First-principles data

GGA-PBEsol gives Ni4LiSb (C2/m, monoclinic) a lowest optical phonon at the zone centre (negative if imaginary) of 137.9 cm⁻¹.
r²SCAN predicts that chalcopyrite CuInSe2 (I-42d, tetragonal) has a lowest optical phonon at the zone centre (negative if imaginary) of 57.93 cm⁻¹, a mean lattice thermal conductivity at 300 K of 7.406 W/(m K), a lattice thermal conductivity across the c axis at 300 K of 7.449 W/(m K) and a mean lattice thermal conductivity at 300 K with a single isotope of each element of 7.446 W/(m K). When it is measured, the thermal conductivity is 0.086 W/(cm K) (273 K) and the thermal conductivity is 9 W/(m K) (chalcopyrite).
GGA-PBEsol gives HfZr3Ga4Sb4 (I4mm, tetragonal) a lowest optical phonon at the zone centre (negative if imaginary) of 61.05 cm⁻¹.
GGA-PBEsol gives Y2ScZn3 (P4/mmm, tetragonal) a lowest optical phonon at the zone centre (negative if imaginary) of 88.68 cm⁻¹, a resistivity from phonons at 300 K (in the basal plane) of 58.91 μΩ cm, a resistivity from phonons at 300 K (along c) of 88.42 μΩ cm, an electron-phonon coupling constant λ of 0.555 and an electrons' mean free path at 300 K of 2.035 nm.
HSE predicts that BaCu4As2 (Cmmm, orthorhombic) (in the BaCu4P2 lattice) has a lowest optical phonon at the zone centre (negative if imaginary) of 44.42 cm⁻¹.
GGA-PBEsol predicts that Cr3N (P-6m2, hexagonal) has a lowest optical phonon at the zone centre (negative if imaginary) of -73.55 cm⁻¹.
r²SCAN predicts that Cd4SSe3 (Pm, monoclinic) (-0.8% biaxial strain parallel to (001)) has a lowest optical phonon at the zone centre (negative if imaginary) of 32.75 cm⁻¹.
PET-OMat-S (machine-learned potential) predicts that V2Pd (P4/nmm, tetragonal) has a lowest optical phonon at the zone centre (negative if imaginary) of 82.54 cm⁻¹.